DFT results

Compound	Symmetry	System	Method	Remark	Result
trigonal Zr$_{4}$In$_{2}$CN	P$\bar{3}$m1, trigonal	-	PET-OMat-S (machine-learned potential)	without LO-TO splitting	ω$_{max}$(Γ) 571 cm-1
orthorhombic NaAuO	Pnma, orthorhombic	at p = 8 GPa	DFT (PBE)	-	V/N 13.7 Å³/atom
Ge5Si2C3	R3m	+2.4% shear strain between [0001] and [11-20]	PET-OMat-S (machine-learned potential)	-	E$_{strain}$ 1.433 meV atom⁻¹; shear stress component 1.281 GPa
rhombohedral InGaScAlO$_{6}$	R3, rhombohedral	-	DFT (PBEsol)	-	conduction-band effective mass 0.35 m_0